DFT results

HSE06 on r2SCAN geometries (VASP) gives Mn substituting for Ga at the (110) antiphase boundary in GaP (gallium phosphide) (No. 216) (after sliding sideways from the ideal structure, charge -1, relative to its site in the bulk) (remark: not checked against measurements; the reference site may not be converged) a site energy ΔE with a coordination shell of 3 P and 1 Ga, 0.9 Å from the central plane of the planar defect of 0.529 eV and a site energy ΔE for 4-fold P coordination, 2.9 Å from the central plane of the planar defect of -0.133 eV.
r2SCAN on r2SCAN+rVV10 geometries gives one CH4 molecule in hydrogenated amorphous silicon carbonitride (a-SiCN:H, 21 at.% H, Si46N32C26H28 cell) (at one cell's lowest site, centred 2.16 Å from the nearest atom of the undisturbed glass, closest contact H to H 1.79 Å) (remark: not checked against measurements; the glass is a bond-switching model; for the intact gas, which may also react with the glass) a ΔE_sol (free gas → dissolved state, negative if exothermic) of 0.53 eV.
ωB97M-V//r2SCAN+rVV10 gives the reaction OH* + HexSH → C6H13S* + H2O (HexSH = hexanethiol) on OH-terminated amorphous SiO2 (4.1 OH nm⁻²) (1.45 nm² cell) (remark: r2SCAN+rVV10 missed its lab check on barriers; one patch of a glass that a learned potential made; the slab has a lower form) an energy barrier with respect to the adsorbed state of 1.59 eV and a transition-state energy referenced to the reactants at infinite separation of 0.54 eV.
optB88-vdW//rev-vdW-DF2 predicts that the reaction MoCp(CO)2(NO)(g) + 3/4 chd(g) → Mo(s) + 3/4 C6H6(g) + CpH(g) + 3/2 CO2(g) + 1/2 HCN(g) + 1/4 N2(g) (chd: 1,3-cyclohexadiene) (remark: this method missed its lab check, putting depositions too far uphill) has an E_elec(products) − E_elec(reactants) of -0.87 eV, a Gibbs free energy change at 200 °C for gaseous reactants and products each at 1 bar of -2.36 eV, a Gibbs free energy change at 300 °C for gaseous reactants and products each at 1 bar of -2.65 eV and a Gibbs free energy change at 400 °C for gaseous reactants and products each at 1 bar of -2.93 eV.
PBE0-D3(BJ) predicts that gaseous GaH2(OtBu) has a distance from the central Ga to the ligand H atom of 1.541 Å, a distance from the central Ga to the ligand O atom of 1.776 Å, an IAO partial charge of the central Ga atom of 0.72 e and a Bader partial charge on the Ga centre of 1.39 e.
rev-vdW-DF2//r2SCAN+rVV10 gives the reaction O-[C5H13O2Si]* + MoO2Cl2 → O-MoO2Cl* + [C5H13O2Si]Cl* at a full inhibitor layer of trimethoxy(propyl)silane (bound by Si(nPr)(OMe)3 + H* → SiC5H13O2* + CH4O; 2.3 per nm²), less one molecule per cell, on hydroxylated (-111) surface of monoclinic ZrO2, with 4.5 bridging OH groups per nm² (1.33 nm² cell) (remark: not checked against measurements) a transition-state energy referenced to the reactants at infinite separation of -0.07 eV, an energy barrier with respect to the adsorbed state of 2.01 eV and an E(adsorbed products) − E(separated reactants) of -1.09 eV.
DD-PBE0 on HSE06 geometries predicts that N-site Ge in wurtzite aluminum nitride (No. 186) (charge +1, spin 1, about Cs symmetry, nucleus: N with 4 Al at 1.86 to 1.90 Å, 3.05 Å from the atom with the most spin, mean of 2 alike) has an isotropic part of the nitrogen-14 hyperfine tensor of 8.28 MHz, a ¹⁴N anisotropic hyperfine constant b (A∥ = a + 2b) of 2.23 MHz, a quadrupolar coupling constant C_Q for nitrogen-14 of 0.29 MHz and a Voronoi atomic spin population ρ of 0.087 electrons.
r2SCAN-D4//ωB97X-D3(BJ) predicts that the reaction SnF(OH)(g) → SnF(g) + OH(g) (remark: not checked against measurements) has an energy required to break the bond at T = 0 K of 4.07 eV.
RPBE//rev-vdW-DF2 gives CCH2CH2CCCHCHC(ads) → CCH2CH2C(ads) + CCHCHC(ads) on Ru(0001) (remark: not checked against measurements) a reaction energy for separately adsorbed reactants and products of -0.50 eV.
ωB97X-D3(BJ) predicts that gaseous SnCp(OH)⁺ (doublet, cation of: (cyclopentadienyl)(hydroxo)tin) has a zero-point vibrational energy of 2.555 eV.
r2SCAN on r2SCAN+rVV10 geometries predicts that an N atom (bonded to 2 C and Si) of intact adsorbed SiH2(NMe2)2 on bare, unpassivated NiSi(010) (space group No. 62, Pnma setting, b shortest) (coverage 0.89 per nm²) (remark: the thin slab distorts; the surface is metastable, as it has a lower form) has a N Bader charge (ground state) of -1.58 e.
r2SCAN with spin–orbit coupling gives Rh8Zn5B4 (Cmmm) (r2SCAN structure, axes c < a < b) a ρλ along the a axis at constant λ of 21.3 ×10⁻¹⁶ Ω m², a (ρ₀λ)_b, constant mean free path of 34.4 ×10⁻¹⁶ Ω m², a product of bulk resistivity and electron mean free path for current along c, with constant mean free path of 12.2 ×10⁻¹⁶ Ω m² and a resistivity times electron mean free path (same λ for all states, from the directional mean of the conductivity) of 19.0 ×10⁻¹⁶ Ω m².
ωB97X-D3(BJ) gives gaseous PMe2(NEt2) (name: (diethylamino)dimethylphosphine) a P–C distance (center to ligand) of 1.837 Å, a P–N separation of 1.693 Å, a θ_C-P-C of 98 °, a minimum C-P-N angle of 102 ° and a θ_max(C–P–N) of 105 °.
PBEsol on HSE06 geometries predicts that a missing Zn atom in wurtzite zinc oxide (charge -1, spin 1/2, about Cs symmetry, nucleus: Zn with 4 O at 1.92 to 2.01 Å, 2.01 Å from the atom with the most spin) (remark: the isotropic part lacks core polarization) has an isotropic hyperfine coupling constant of ⁶⁷Zn of -12.3 MHz and a b(⁶⁷Zn) (hyperfine convention A∥ = a + 2b) of 2.49 MHz.
r²SCAN gives Hf-site Pt in HfZrO4 (HZO) (No. 7) (polar orthorhombic phase, Hf and Zr in alternate (001) planes, charge -2, atom: O with 1 Pt at 1.98 Å, 1 Hf at 2.07 Å and 1 Zr at 2.12 Å, 2.0 Å from the defect) a net Bader charge on O in the ground state of -1.17 e and a change in O Bader charge relative to the perfect crystal of 0.15 e.
optB86b-vdW on r2SCAN geometries gives migration of the Zn interstitial in MoSi2 (molybdenum disilicide) (No. 139) (remark: not checked against measurements) a migration barrier within the (001) plane of 2.31 eV and a migration energy for three-dimensional diffusion of 3.09 eV.
transition-state theory on HSE06-D3(BJ)//r2SCAN+rVV10 predicts that the reaction OH* + Hacac → acac* + H2O (Hacac = acetylacetone (enol)) on OH-terminated amorphous HfO2 (6.7 OH nm⁻²) (1.19 nm² cell, gas at 10 Pa) (remark: not checked against measurements; one patch of a glass that a learned potential made) has an activation energy from the local Arrhenius slope for gaseous product desorption at 250 °C of 0.51 eV and a log10 of the first-order rate constant for desorption of the gaseous product in s⁻¹ at 250 °C of 11.3.
LDA predicts that polar orthorhombic (Pca21) HfO2 with Sc on 12.5% of the cation sites and compensating vacancies on 3.12% of the O sites ((001) film at -2% biaxial strain, one quasi-random Hf28Sc4O62 cell) (remark: not checked against measurements) has a mean static dielectric constant at fixed strain of 20.4, a static dielectric constant normal to the film at fixed strain of 22.6, an ε_∞ (mean) of 5.11, a static dielectric tensor component ε_11 at fixed strain, with 1 along the long axis a of 18.1, a static dielectric constant along b at fixed strain of 20.5 and an ε_cc(0) at fixed strain, c being the polar axis of 22.6.
LAK on r2SCAN geometries gives an O atom (bonded to 3 In and 1 Zn at 1.96 to 2.27 Å) in amorphous In-Ga-Zn oxide (In:Ga:Zn = 1:1:2) (defect-free, quenched sample 3) (remark: such values missed their lab check; a learned potential made the glass; the sign means little, as η is near 1) a nuclear quadrupole coupling constant C_Q of ¹⁷O of -1.44 MHz.
LC-ωPBE-D3(BJ)/SMD//B3LYP-D4 gives the oxidation of the Ge–H bond in the Ge cluster model GeH(GeH3)2-H by H2SO5 in aqueous solution (3 further explicit waters, etchant at 1 mol/L, its parts already together, one-step oxidation) (remark: this method missed its lab check; the change with temperature is unreliable; B3LYP-D4 and ωB97M-V disagree, so the saddle may be misplaced; ωB97M-V's barriers for Ge and SiGe are far above those from measured etch rates) a log10 of the Eyring rate constant per bond (s⁻¹) at 80 °C and 1 M preassociated etchant of -8.6 and a log10 of the Eyring rate constant per bond (s⁻¹) at 130 °C and 1 M preassociated etchant of -7.0.
transition-state theory on r2SCAN+rVV10 predicts that a single Co adatom on bare TiC(100) (remark: this method missed its lab check on barriers; only a scale, as the barrier is under 3 kT) has a k_hop per path along the easiest direction (T = 250 °C) of 3.3e+11 s⁻¹ and a k_hop per path along the easiest direction (T = 400 °C) of 6e+11 s⁻¹.
HSE06 on r2SCAN geometries gives an O atom (bonded to 4 In; 2.97 Å from the defect) at interstitial H (charge +1; as a hydroxyl; nearest metals In at 2.7 Å, In at 2.7 Å, In at 2.8 Å, In at 2.8 Å and In at 2.9 Å) in In-Ga-Zn oxide (amorphous, 10:1:1 metal atomic ratio) (remark: such values missed their lab check; a learned potential made the glass) a nuclear quadrupole coupling constant C_Q of ¹⁷O of 1.44 MHz.
r2SCAN+rVV10 gives HfCp2Me2 adsorbed on bare RuO2(110) (coverage 0.85 per nm², intact) (remark: the slab's magnetism is unchecked; the slab's magnetism is probably much exaggerated; at best metastable, as a reacted form is lower in r2SCAN+rVV10) a shortest C(adsorbate)-Ru(surface) bond length of 2.51 Å and a largest change in Hf-C bond length on adsorption of 0.038 Å.
GGA-PBEsol predicts that polar orthorhombic (Pca21) ZrO2 with Ca on 3.12% of the cation sites and compensating vacancies on 1.56% of the O sites ((001) film at -1% biaxial strain, one quasi-random Zr31CaO63 cell, uniform polarization reversal with the polar and spacer layers swapping roles) (remark: not checked against measurements) has a ferroelectric switching barrier of 42.8 meV per formula unit, an energy of the switched state relative to the initial state, with the dopant sites unchanged of 21.1 meV per formula unit and a P_s along c (ΔP/2) of 52.6 μC/cm².
harmonic transition-state theory on optB88-vdW//rev-vdW-DF2 gives Ni(CH2CHCH2)2(a) → Ni(CH2CHCH2)(a) + CH2CHCH2(a), NiAl(110), Al/Ni termination (remark: the same calculation in rev-vdW-DF2 missed its lab check on barriers) a base-10 logarithm of the forward reaction rate constant in s⁻¹ at 200 °C of 12.9, a base-10 logarithm of the forward reaction rate constant in s⁻¹ at 300 °C of 13.0, a base-10 logarithm of the forward reaction rate constant in s⁻¹ at 400 °C of 13.1, a log10 of the reverse rate constant in s⁻¹ at 300 °C, per site at unit coverages of 7.8 and a log10 of the reaction probability per gas-surface collision at 300 °C of 0.0.
r2SCAN+rVV10 predicts that the etch step *AsH + HF(g) → F (on 1 Ga) + *AsH-H (HF splitting its H-F bond) on GaAs(110), with one OH on each top Ga and one H on each top As (1.35 nm² cell) (remark: the surface is metastable, as it has a lower form) has a transition-state Bader charge of the reacting Ga atom of 1.29 e, a transition-state Bader charge of the reacting As atom of -0.38 e, a transition-state Bader charge of the reacting F atom of -0.75 e and a transition-state Bader charge of the reacting H atom of 0.64 e.
RPBE//rev-vdW-DF2 predicts that the reaction CH3CH(CH3)CH3* → CH3CH(CH2)CH3* + H* on Al/Rh-terminated RhAl(110) has a transition-state energy referenced to the vapour-phase reactant of 1.28 eV.
r2SCAN+rVV10//rev-vdW-DF2 predicts that CH2NH adsorbed on IrAl(110) exposing both Al and Ir atoms (remark: the same calculation in rev-vdW-DF2 missed its lab check) has an adsorption energy E_ads (negative = bound) of -1.88 eV and a formation energy relative to CH4(g), NH3(g) and H2(g) of 0.81 eV.
PBE0-D3(BJ)//ωB97X-D3(BJ) gives the gas-phase ion-pair formation e⁻ + Me2NNH2 → CH3N(CH2)NH2⁺ + H⁻ + e⁻ (parent molecule: 1,1-dimethylhydrazine) (remark: not checked against measurements) a 0 K thermochemical threshold energy of 8.82 eV.
r²SCAN predicts that Sn at the fcc Au Σ5 (310)[001] symmetric tilt GB (substituting on the most open Au site, one solute atom per 0.54 nm²) (remark: this method missed its lab check) has a solute segregation energy, referenced to a substitutional site in bulk Au (negative values favour segregation) of -0.58 eV.
ωB97M-V without VV10//ωB97X-D3(BJ) predicts that gaseous Sb(CF3)Cl2 (name: dichloro(trifluoromethyl)antimony) (remark: not checked against measurements) has a static electronic polarizability (α_xx + α_yy + α_zz)/3 of 12.5 Å^3.
LC-ωPBE-D3(BJ)/SMD//B3LYP-D4 predicts that the wet chemical oxidation of the Ga-As bond in GaAs (cluster model GaCl2(H2O)-AsH2) by aqueous H2O2 (3 further explicit waters, etchant at 1 mol/L, multistep oxidation) (remark: this method missed its lab check; in ωB97M-V/SMD it lies below a neighboring minimum, so is no barrier from that side; includes the metal's uptake of water; the metal may hold too few waters) has a G_rel(TS2) at 25 °C (Ga–As bond rupture, isolated reactants = 0) of -275.0 kJ/mol.